We ran MS-B86bl on ZrCoNiZn (#216) and found that its volume is 14 Å³/atom.
We ran HSE06 on CoPd5 (P-62m) and found that its volume is 15 Å³/atom.